DFT results

[r2SCAN on r2SCAN+rVV10 geometries] a free-standing (110) film of 4 cation layers cut from non-polar orthorhombic (Pbcn) HfO2, indexed on a 4.9 × 5.7 × 5.2 Å cell, with 2 H2O taken up on each face per 39 Å² cell (remark: not checked against measurements; sensitive to the arrangement of H): unsigned vacuum potential jump ΔV_vac between opposite faces = 0.01 eV
[HSE06 on r2SCAN+rVV10 geometries] freestanding (110)-oriented Hf0.5Zr0.5O2 thin film 8 cation layers thick, cut from the ferroelectric orthorhombic Pca2_1 phase, polar axis: c, ordering: alternate Hf and Zr planes, adsorbate loading per face: 1 HF per 37 Å² (remark: not checked against measurements; sensitive to the arrangement of H): unsigned vacuum potential jump ΔV_vac between opposite faces = 0.00 eV, IP − IP_bare (each from the bulk valence band edge and averaged over both faces) = 1.54 eV
[PBEsol on r2SCAN+rVV10 geometries] freestanding ZrO2 membrane with (-111) faces and 5 cation layers, derived from the monoclinic P21/c polymorph, 4 HF adsorbed on each surface per 44 Å² cell (remark: not checked against measurements; sensitive to the arrangement of H): unsigned vacuum potential jump ΔV_vac between opposite faces = 0.00 eV
[LDA on r2SCAN+rVV10 geometries] free-standing α-Al2O3(11-20) slab (corundum, R-3c) with 6 cation layers, hkl in the 4.8 × 4.8 × 13.0 Å cell setting, 2 HF/36 Å² adsorbed on each face (remark: not checked against measurements; sensitive to the arrangement of H): unsigned vacuum potential jump ΔV_vac between opposite faces = 0.00 eV
[r2SCAN+rVV10] freestanding anatase-phase (I41/amd) TiO2 nanosheet with (101) faces and 4 cation layers, 2 adsorbed HF per face in a 2×1 cell (39 Å²) (remark: not checked against measurements; sensitive to the arrangement of H): unsigned vacuum potential jump ΔV_vac between opposite faces = 0.00 eV, IP − IP_bare (each from the bulk valence band edge and averaged over both faces) = 0.11 eV
[LDA on r2SCAN+rVV10 geometries] C2/m β-Ga2O3 as a free-standing (-201) film of 6 cation layers, 2×1 slab supercell, top and bottom each binding 2 NH3 per 45 Å² cell, (hkl) in the 12.2 × 3.0 × 5.8 Å setting (remark: not checked against measurements; sensitive to the arrangement of H): unsigned vacuum potential jump ΔV_vac between opposite faces = 0.01 eV